## bare (110)-oriented molybdenum surface, C atom (in C6H16NSi; bonded to 3 H and C; one of 4 alike) of reacted SiH3(NiPr2) (split into C6H16NSi (on Mo) and H (on Mo)), areal coverage of 0.89 per square nanometer
r2SCAN+rVV10 results
remark: other products may be lower
C-H bond distance: 1.09 Å
internuclear distance of the carbon-carbon bond: 1.53 Å
perpendicular height above the outermost heavy atom of the adsorbate-free substrate: 4.0 Å

## clean (100) surface of silicon with p(2×2) ordering of buckled dimers, C atom (in CH3Zn; bonded to 3 H and Zn) of reacted ZnMe2 (split into CH3Zn (on Si) and CH3 (on Si)), areal coverage of 0.85 per square nanometer
r2SCAN+rVV10 results
remark: other products may be lower
C-H bond distance: 1.09 Å
C-Zn bond distance: 1.92 Å
perpendicular height above the outermost heavy atom of the adsorbate-free substrate: 3.6 Å

## amorphous SiO2 with 4.1 Si-CH3 per nm², C atom (in a molecule with no bond to the surface; bonded to H, C and N; 0.6 Å below the adsorbate-free surface's top heavy atom) of intact adsorbed imidazole, coverage 0.69 per nm²
r2SCAN+rVV10 results
remark: one small patch, and a learned potential made the glass
C-H bond distance: 1.08 Å
internuclear distance of the carbon-carbon bond: 1.37 Å
C-N bond distance: 1.37 Å

## bare (0001)-oriented ruthenium surface, C atom (in CH3Cl2Si; bonded to 3 H and Si) of reacted SiMeCl3 (split into CH3Cl2Si (on Ru) and Cl (on Ru)), areal coverage of 0.99 per square nanometer
r2SCAN+rVV10 results
remark: other products may be lower
C-H bond distance: 1.09 Å
C-Si bond distance: 1.86 Å
perpendicular height above the outermost heavy atom of the adsorbate-free substrate: 3.8 Å

## bare (111)-oriented rhodium surface, C atom (in C2H5S; bonded to 2 H, C and S) of reacted EtSH (split into C2H5S (on Rh) and H (on Rh)), areal coverage of 1.01 per square nanometer
r2SCAN+rVV10 results
remark: other products may be lower
C-H bond distance: 1.09 Å
internuclear distance of the carbon-carbon bond: 1.51 Å
C-S bond distance: 1.84 Å
perpendicular height above the outermost heavy atom of the adsorbate-free substrate: 3.4 Å

## clean α-Al2O3(0001), C atom (in C5H5; bonded to H and 2 C, and to Al of the surface) of reacted ZrCp(NMe2)3 (split into C6H18N3Zr (on Al and O) and C5H5 (on Al)), areal coverage of 0.73 per square nanometer
r2SCAN+rVV10 results
remark: other products may be lower
C-H bond distance: 1.09 Å
internuclear distance of the carbon-carbon bond: 1.45 Å
bond length between adsorbate C and surface Al: 2.05 Å
perpendicular height above the outermost heavy atom of the adsorbate-free substrate: 2.6 Å

## amorphous HfO2 surface at a coverage of 6.7 OH per nm², C atom (bonded to H and 2 N) of intact adsorbed imidazole, areal coverage of 0.84 per square nanometer
r2SCAN+rVV10 results
remark: one small patch, and a learned potential made the glass
C-H bond distance: 1.08 Å
length of the shortest carbon–nitrogen bond: 1.32 Å
distance from C to its farthest bonded N neighbor: 1.35 Å
perpendicular height above the outermost heavy atom of the adsorbate-free substrate: -1.0 Å

## bare (111)-oriented iridium surface, C atom (in C9H15Pt; bonded to 3 H and Pt; C-Pt 2.04 Å; one of 2 alike) of the adsorbed product of the step Pt(MeCp)Me3 → C9H15Pt* + H* (Pt(MeCp)Me3 dissociates at a C-H bond of the ring's methyl), areal coverage of 0.98 per square nanometer
r2SCAN+rVV10 results
remark: the product may have lower forms
C-H bond distance: 1.09 Å
perpendicular height above the outermost heavy atom of the adsorbate-free substrate: 5.8 Å

## NiSi(010) (clean surface, Pnma indexing, b = shortest axis), C atom (bonded to 3 H and Al) of intact adsorbed AlMe2Cl, areal coverage of 0.89 per square nanometer
r2SCAN+rVV10 results
remark: the thin slab distorts; the surface is metastable, as it has a lower form; at best metastable, as a reacted form is lower
C-H bond distance: 1.09 Å
C-Al bond distance: 1.94 Å
perpendicular height above the outermost heavy atom of the adsorbate-free substrate: 3.6 Å